Computed values

When Cr at the C position in 4H-silicon carbide (4H, C k site, charge state +1, 3 unpaired electrons, off-site Cr (interstitial–vacancy-like), free-carrier scattering neglected, directionally averaged) is calculated with HSE06 (partly with r2SCAN force constants) + T-matrix and Boltzmann transport (remark: the same calculation in r2SCAN missed its lab check on dopants that give free carriers; the defect's scattering is probably a little low; leaves out scattering by the defect's spin or reorientation; from a small supercell, whose images affect the defect strongly), the lattice thermal conductivity at 300 K for a defect concentration of 1 × 10¹⁷ cm⁻³ is 468 W m-1 K-1, the lattice thermal conductivity at 300 K for a defect concentration of 1 × 10¹⁸ cm⁻³ is 441 W m-1 K-1, the κ_ph (T = 300 K, n_def = 1 × 10¹⁹ cm⁻³) is 324 W m-1 K-1 and the lattice heat conductivity for 1 × 10²⁰ defects per cubic centimetre at 300 K is 159 W m-1 K-1.
When the reaction Ag* + Cl* + CF3COOH(g) → Ag vacancy + Ag(CF3COO)(g) + HCl(g) at a top Ag atom (originally bonded to 4 Cl) on AgCl(100) (1.81 nm² cell) is calculated with rev-vdW-DF2//r2SCAN+rVV10 (remark: r2SCAN+rVV10 missed its lab check on which materials etch; the whole slab distorted, so it may not be the real surface), the overall reaction energy per atom removed is 2.84 eV.
When the aqueous reaction H2O2 + W(O)2(OH)(OW(O)2(OH)) → W(O)2(OH)2 + W(O)2(OH)(OOH) (undissociated molecules at 1 mol/L in pure water, no explicit solvent) is calculated with LC-ωPBE-D3(BJ)/SMD//B3LYP-D4 (remark: checked against only a few measurements), the reaction free energy at 25 °C is 25.3 kJ mol⁻¹.
When an O atom (bonded to 3 In and 1 Ga; 3.19 Å from the defect) at an O vacancy (charge 0; the missing O was bonded to 3 In; nearest metals In at 1.6 Å, In at 2.0 Å, In at 2.2 Å, Ga at 3.0 Å and Zn at 3.2 Å) in amorphous In-Ga-Zn oxide (In:Ga:Zn = 4:2:3) is calculated with r2SCAN (remark: such values missed their lab check; a learned potential made the glass), the C_Q(¹⁷O) is 3.25 MHz and the electric-field-gradient (EFG) asymmetry η is 0.55.
We ran ωB97M-V//ωB97X-D3(BJ) on gaseous Fe(PF3)2⁻ (quartet, anion of: bis(trifluorophosphine)iron) (remark: the doublet is spin-contaminated, so the true gap may differ much) and found that its E_el(doublet) − E_el(quartet) is 0.32 eV.
We ran DLPNO-CCSD(T)/CBS//B3LYP-D4 plus ωB97M-V/SMD solvation on the aqueous cleavage of the Si-Si bond of Si(SiH3)(OH)2-SiH3 (a cluster model of silicon) by HF with HCl (3 further explicit waters, etchant at 1 mol/L, its parts already together, associative path) (remark: this method missed its lab check) and found that its Gibbs free energy barrier at 25 °C (largest rise from the reactants or any preceding minimum) is 90.1 kJ mol⁻¹ and its log10 of the Eyring rate constant per bond (s⁻¹) at 25 °C and 1 M preassociated etchant is -3.0.
We ran transition-state theory on optB88-vdW//r2SCAN+rVV10 on the reaction [CHO2]* + Ru(EtCp)2 → EtCp* + [CHO2]Ru(EtCp) (Ru(EtCp)2 = bis(ethylcyclopentadienyl)ruthenium) at a full inhibitor layer of HCOOH (bound by HCOOH + OH* → CHO2* + H2O; 1.4 per nm²) on methylated a-SiO2 slab modeling SiOCH, bearing 2.8 Si-CH3 groups and 1.4 OH groups per nm² (1.45 nm² slab cell, gas phase at 10 Pa) (remark: not checked against measurements; from a constrained structure, not a true saddle; one patch of a glass that a learned potential made; the slab may have a lower form; with estimated vibrations) and found that its log10(net TOF / s⁻¹) at 150 °C, without competing reactions is -29.4, its log10(net TOF / s⁻¹) at 250 °C, without competing reactions is -24.0 and its log10(net TOF / s⁻¹) at 350 °C, without competing reactions is -20.3.
We ran ωB97M-V//ωB97X-D3(BJ) on Br atom loss from gaseous SnCl2Br2 to form SnCl2Br (remark: not checked against measurements) and found that its bond dissociation energy D_0 is 2.93 eV.
When the gas-phase dissociative electron attachment e⁻ + Te(NHMe)2 → Te(NHMe) + NHMe⁻ is calculated with CCSD(T)//ωB97X-D3(BJ) (remark: not checked against measurements), the minimum energy thermochemically required for the reaction at 0 K is 1.66 eV.
When the etch reaction TiO2(s) + 4 CH3OH(g) → Ti(OCH3)4(g) + 2 H2O(g) of bulk solid TiO2 (I41/amd) is calculated with HSE06-D3(BJ)//r2SCAN+rVV10 (remark: only r2SCAN+rVV10 has a lab check's verdict), the overall reaction energy per atom removed is 1.11 eV.
When the reaction N-Hf(NH2)(NEtMe)2* + NH3 → N-Hf(NH2)2(NEtMe)* + HNEtMe (co-reactant's ligand exchange; following N-H* + Hf(NEtMe)4 → N-Hf(NEtMe)3* + HNEtMe and then N-Hf(NEtMe)3* + NH3 → N-Hf(NH2)(NEtMe)2* + HNEtMe; the grafted Hf is bonded to one NH and one NH2 of the surface) on β-Si3N4(0001) surface with 6.0 NH2/nm² and 6.0 NH/nm² (A = 1.50 nm² per surface cell) is calculated with r2SCAN+rVV10, the zero-point vibrational contribution to the activation energy out of the adsorbed precursor state is -0.13 eV, the ZPE correction to the transition state energy, referenced to the separated reactants is -0.04 eV, the zero-point vibrational contribution to ΔE_ads in the pre-reaction state is 0.09 eV and the ZPE contribution to the overall reaction energy, with reactants and products both at infinite separation is 0.06 eV.
When CCHCHCHCO adsorbed on Co(0001) is calculated with r2SCAN+rVV10//rev-vdW-DF2 (remark: the same calculation in rev-vdW-DF2 missed its lab check; its magnetic state may differ from rev-vdW-DF2's), the E_f [CH4(g)/H2O(g)/H2(g) reference] is 6.68 eV.
When the reaction O-H* + MoCl5 → O-MoCl4* + HCl at a full inhibitor layer of aniline (bound by aniline + OH* → C6H6N* + H2O; 3.9 per nm²), less one molecule per cell, on amorphous Ta2O5 surface bearing 4.7 OH groups per nm² (1.27 nm² slab cell, gas phase at 10 Pa) is calculated with transition-state theory on rev-vdW-DF2//r2SCAN+rVV10 (remark: not checked against measurements; one patch of a glass that a learned potential made; the adsorbed precursor is ionized, so this holds only at about one per cell; the slab has a lower form; with estimated vibrations), the log10(net TOF / s⁻¹) at 250 °C, without competing reactions is -1.3, the log10(net TOF / s⁻¹) at 400 °C, without competing reactions is -1.1 and the log10(net TOF / s⁻¹) at 550 °C, without competing reactions is -1.0.
We ran transition-state theory on r2SCAN+rVV10 on the reaction MoF6 → MoF5* + F* (opening one of the surface's Si-N bonds) on amorphous Si2N2O slab bearing NH2 (1.7 nm⁻²), OH (3.4 nm⁻²) and NH (3.4 nm⁻²) (1.18 nm² slab cell, gas phase at 10 Pa) (remark: this method missed its lab check on sticking probabilities; a higher saddle may lie on the way; includes a surface proton's move; its edge-sharing tetrahedra may be unusually reactive; one patch of a glass that a learned potential made; the slab has a lower form; with estimated vibrations) and found that its log10 of the pre-exponential factor for the reaction from the adsorbed state in s⁻¹ at 250 °C is 13.1 and its log10 of the forward rate constant from the adsorbed state (s⁻¹) at 250 °C is -1.5.
When Ga2O3 (C2/m) (β-gallia-type structure, axes b < c < a, β = 104°, in shear on (001) along [010], other stresses relaxed) is calculated with r2SCAN, the d_min(Ga–O) at peak stress (neighbor pairs of the unstrained lattice) is 1.84 angstrom and the largest separation of initially neighbouring gallium and oxygen atoms at the highest stress reached is 2.27 angstrom.
When anatase TiO2 with 1 Y for Ti and 1 Cl for O in 8 formula units (lowest arrangement found, stress-free, space group Cm, the ideal anatase cell's axes a ≤ b, single domain at 0 K and fixed strain) is calculated with r2SCAN+rVV10 with PBEsol's Born charges and ε∞ (remark: this method missed its lab check; functionals give different space groups; the cell is polar, so this may be a frozen ferroelectric's response), the differential permittivity along a averaged over fields from −1 to +1 MV/cm is 81.9, the a-axis polarisation induced by a field of 1 MV/cm is 7.17 μC/cm² and the capacitive energy density at an a-axis electric field of 1 MV/cm is 2.61 J/cm³.
We ran HSE06 ΔSCF on r2SCAN+rVV10 geometries on a C atom (bonded to 3 H and Si; C-Si 1.84 Å) of intact adsorbed SiMe2(NMe2)2 on amorphous Al2O3 with 7.2 OH per nm² (coverage 0.90 per nm²) (remark: not checked against measurements; one small patch, and a learned potential made the glass; the surface is metastable, as it has a lower form) and found that its C 1s binding energy shift relative to C bonded to 3 H and one Si in gas-phase SiMe2(NMe2)2 is 0.11 eV.
When the reaction Ti(NH2)CpCl3* → TiCp(NH)Cl3* + H* on N/Ti-terminated TiN(100) is calculated with r2SCAN+rVV10//rev-vdW-DF2 (remark: this method puts whole depositions too far uphill), the Δ_rE for separately adsorbed species is 0.78 eV.
When the bimolecular surface reaction of Zn(C2H5)2 and MoF5 adsorbates to Zn(C2H5)2F and MoF4 adsorbates on the (110) face of molybdenum is calculated with harmonic transition-state theory on optB88-vdW//rev-vdW-DF2 (remark: the same calculation in rev-vdW-DF2 missed its lab check on barriers; a bond is so stretched that an adsorbate may be little more than its pieces; no saddle, as the path falls straight to the products), the log10 k_b (s⁻¹ per site, unit coverages) at 300 °C is 8.9.
When the reaction NH3* + Br* → NH2* + HBr* on Al/Sc-terminated Al3Sc(111) is calculated with rev-vdW-DF2 (remark: not checked against measurements), the Δ_rE for separately adsorbed species is 1.46 eV.
We ran ωB97M-V//ωB97X-D3(BJ) on the gas-phase dissociative electron attachment e⁻ + InH2Me → InHMe⁻ + H (remark: not checked against measurements) and found that its minimum energy thermochemically required for the reaction at 0 K is 1.80 eV.
When a Ga dangling bond (backed by three N) near the interface of SiO2 on the polar faces of GaN (0.7 Å into the GaN from interface 1, the Ga face, (0001), of GaN against SiO2) is calculated with TASK (remark: one site in one model; the same calculation in HSE06 failed its lab check on Si and SiC), the (+1/0) charge transition level above the VBM of GaN is 2.44 eV.
When the gas-phase reaction Si(NMe2)3(OtBu) → Si(NMe2)3(OH) + Me2C=CH2 is calculated with ωB97M-V//PBE0-D3(BJ) (remark: not checked against measurements), the Δ‡H at 298 K (one step) is 238.5 kJ mol⁻¹, the activation Gibbs energy ΔG‡ at 298 K and 1 bar for a single step is 233 kJ mol⁻¹, the activation Gibbs energy ΔG‡ at 500 K and 1 bar for a single step is 231 kJ mol⁻¹ and the activation Gibbs energy ΔG‡ at 700 K and 1 bar for a single step is 229 kJ mol⁻¹.
When the gas-phase reaction CH3C(O)OH + Si(O)(OSiH3)3 → CH2C(O)OH + Si(OH)(OSiH3)3 (second reactant: a molecular model of a non-bridging oxygen, which is an Si-O radical; surface modeled: silica) is calculated with ωB97M-V//ωB97X-D3(BJ), the Eckart transmission coefficient for the highest-energy transition state at 100 °C is 1, the Eckart transmission coefficient for the highest-energy transition state at 200 °C is 1, the Eckart transmission coefficient for the highest-energy transition state at 300 °C is 1 and the Eckart transmission coefficient for the highest-energy transition state at 400 °C is 1.